8-formula-unit CaTiO₃ perovskite supercell with 6 Sr substituted for Ca and 6 Zr for Ti, single SQS, zero stress, space group P1 by GGA-PBEsol (remark: not checked against measurements) => lowest Γ-point optical phonon frequency (40-atom cell, no LO-TO splitting) 52 cm^-1, maximum optical phonon frequency at Γ (40-atom cell, LO–TO splitting neglected) 788 cm^-1